DFT results

## HfAgGa in P-6m2, #187
DFT-PBEsol results
elastic constant C33: 175.0 GPa
elastic constant C44: 64.48 GPa
highest zone-centre vibration of the computed cell: 222.3 cm⁻¹
Poisson's ratio (Hill average): 0.292
longitudinal speed of sound in a polycrystal: 4.367 km/s
transverse speed of sound in a polycrystal: 2.368 km/s

## ordered Cs0.5Li0.5I in Immm, #71
vdW-DF results
mean electron mass: 0.34 m_e

## YCo2Zn in R3m, #160
DFT-r2SCAN results
remark: doubtful
lowest optical phonon at the zone centre (negative if imaginary): 106.2 cm⁻¹

## SrPt3Tl2 in P6/mmm, #191
DFT-PBEsol results
bulk modulus: 116 GPa

## Cs2SCl4Br2 in I4/mmm, #139
HLE16 results
mean electronic relative permittivity: 3.035
long-wavelength refractive index (mean over directions): 1.742
birefringence (extraordinary less ordinary index): 0.110

## TaZr2 in P6/mmm, #191
DFT (LDA) results
elastic constant C13: 74.47 GPa
elastic constant C33: 286.9 GPa
elastic constant C44: 20.07 GPa
Poisson's ratio (Hill average): 0.387
longitudinal speed of sound in a polycrystal: 4.238 km/s
transverse speed of sound in a polycrystal: 1.822 km/s

## V2Co3Ni in Cmmm, at 5 GPa
DFT-PBEsol results
volume: 10.6 Å³/atom

## Na2InGaSe4 in I-42m, #121
DFT-PBEsol results
bulk modulus: 35 GPa